Q: What does PBEsol+D3(BJ) give for Hg1 Mg2 Se1 Te2 (I-4m2, tetragonal)?
A: The mean electron mass is 0.10 m_e.